Calculated properties

crystal & space group & functional & result \\
\hline
Ni15Zn4Ge & P4/mmm & r2SCAN & dNN(Ni–Ge) 2.49 Å; first-neighbor distance r(Ni–Ni) 2.49 Å; dNN(Ni–Zn) 2.49 Å \\
Zn2MnN3 & Cmc21 & r2SCAN & dNN(Mn–N) 1.74 Å; dNN(Zn–N) 2.00 Å \\
LaAlUO6 & P-31c & r2SCAN & dNN(Al–O) 1.93 Å; dNN(U–O) 2.08 Å; dNN(La–O) 2.46 Å \\
LaCuF5 & C2/c & r2SCAN & dNN(Cu–F) 1.86 Å; dNN(La–F) 2.32 Å \\
C6H5NO4S & P21/c & r²SCAN+rVV10 & dNN(H–O) 1.01 Å; dNN(C–H) 1.08 Å; dNN(C–O) 1.23 Å; dNN(O–N) 1.24 Å; first-neighbor distance r(C–C) 1.38 Å; dNN(C–S) 1.70 Å \\
YPd4Ge12 & Im-3 & r2SCAN & dNN(Pd–Ge) 2.49 Å; dNN(Y–Ge) 3.32 Å \\
Cs2RbPuCl6 & P21/c & r²SCAN+U & dNN(Pu–Cl) 2.72 Å; dNN(Rb–Cl) 3.19 Å; dNN(Cs–Cl) 3.50 Å \\
BaBi2O4 & R-3m & r²SCAN+rVV10 & dNN(Bi–O) 2.01 Å; dNN(Ba–O) 2.66 Å \\